At the r²SCAN level, Ni3ZnGa3 [Ia-3d] shows a shear modulus of 76 GPa and a Young's modulus of 195 GPa.
At the r2SCAN+rVV10 level, orthorhombic Mg₂HfIn₃ [Cmmm, no. 65] shows a shear modulus of 44 GPa and a Young's modulus of 109 GPa.
At the r²SCAN level, orthorhombic Y₆Fe₂In [Immm, no. 71] shows a shear modulus of 28 GPa and a Young's modulus of 72 GPa.
According to GGA-PBEsol, hexagonal Ni₁₂Pt₂Si₇ [P-6, no. 174] has a shear modulus of 67 GPa and a Young's modulus of 183 GPa.
According to r²SCAN, tetragonal PbO (lead(II) oxide) [P4/nmm, no. 129] has a shear modulus of 12 GPa and a Young's modulus of 30 GPa.
At the r²SCAN level, Ag16Zn8MoSi7O32 [P1] shows a shear modulus of 15 GPa and a Young's modulus of 44 GPa.
According to r²SCAN, TaVC [P3m1] has a shear modulus of 126 GPa and a Young's modulus of 323 GPa.
According to r²SCAN, hexagonal Cu₃Ge (copper germanide) [P6₃/mmc, no. 194] has a shear modulus of 51 GPa and a Young's modulus of 137 GPa.
At the r2SCAN+rVV10 level, CoP2 [P21/c] shows a shear modulus of 140 GPa and a Young's modulus of 333 GPa.
According to r²SCAN, tetragonal Mg₃₆FeIr₁₇ [P4/mmm, no. 123] has a shear modulus of 50 GPa and a Young's modulus of 125 GPa.
At the r²SCAN level, monoclinic Sc₃ReO [C2/m, no. 12] shows a shear modulus of 75 GPa and a Young's modulus of 188 GPa.
According to r²SCAN, tetragonal Hf₂Au [I4/mmm, no. 139] has a shear modulus of 66 GPa and a Young's modulus of 171 GPa.
At the r²SCAN level, Y2NiGa [P21/m] shows a shear modulus of 35 GPa and a Young's modulus of 90 GPa.
According to r²SCAN, triclinic ordered Hf₀.₇₅Zr₀.₂₅O₂ [P1, no. 1] has a shear modulus of 115 GPa and a Young's modulus of 294 GPa.
According to r²SCAN, tetragonal TaP (tantalum phosphide) [I4₁md, no. 109] has a shear modulus of 128 GPa and a Young's modulus of 320 GPa.
According to r2SCAN+rVV10, YScIn [P63/mmc] has a shear modulus of 30 GPa and a Young's modulus of 78 GPa.
At the r²SCAN level, tetragonal NaMgSb [P4/nmm, no. 129] shows a shear modulus of 18 GPa and a Young's modulus of 44 GPa.
According to r2SCAN+rVV10, tetragonal Mn₇InN₂ [P4/mmm, no. 123] has a shear modulus of 74 GPa and a Young's modulus of 182 GPa.
According to r²SCAN, hexagonal Ba₃Ta₆Si₄O₂₆ [P-62m, no. 189] has a shear modulus of 83 GPa and a Young's modulus of 199 GPa.
At the GGA-PBEsol level, orthorhombic Ti₃Si [Cmcm, no. 63] shows a shear modulus of 56 GPa and a Young's modulus of 148 GPa.
At the r²SCAN level, trigonal ScCo₃Al₂ [P-3m1, no. 164] shows a shear modulus of 96 GPa and a Young's modulus of 231 GPa.
According to r2SCAN+rVV10, orthorhombic Ba₁₁Sb₁₀ [Immm, no. 71] has a shear modulus of 19 GPa and a Young's modulus of 48 GPa.
According to r²SCAN, monoclinic LaMg₆Sn₂ [C2/m, no. 12] has a shear modulus of 20 GPa and a Young's modulus of 52 GPa.
At the r²SCAN level, tetragonal Fe₇Ni₃ [P4/mmm, no. 123] shows a shear modulus of 33 GPa and a Young's modulus of 94 GPa.
According to r2SCAN+rVV10, rhombohedral Nd₃Pt₂ [R-3, no. 148] has a shear modulus of 13 GPa and a Young's modulus of 38 GPa.
According to r²SCAN, triclinic Cd₃O₂(SO₄) [P-1, no. 2] has a shear modulus of 27 GPa and a Young's modulus of 74 GPa.
At the r²SCAN level, orthorhombic Hf₂ZrNi₄Si₄ [Immm, no. 71] shows a shear modulus of 122 GPa and a Young's modulus of 301 GPa.
According to r²SCAN, cubic Ti₃InN [Pm-3m, no. 221] has a shear modulus of 68.5 GPa and a Young's modulus of 179 GPa.
According to r2SCAN+rVV10, tetragonal Ba₃Zr₂O₇ [I4/mmm, no. 139] has a shear modulus of 72 GPa and a Young's modulus of 183 GPa.
According to r²SCAN, cubic CuAuSn [F-43m, no. 216] has a shear modulus of 19 GPa and a Young's modulus of 53 GPa.
According to r²SCAN, hexagonal Y₄MgN₃ [P6₃/mmc, no. 194] has a shear modulus of 54 GPa and a Young's modulus of 137 GPa.
At the r²SCAN level, hcp Y [P63/mmc] shows a shear modulus of 28 GPa and a Young's modulus of 70 GPa. When Y (P63/mmc) is measured, the shear modulus is 25.6 GPa (298 K) and the Young's modulus is 66.3 GPa (α).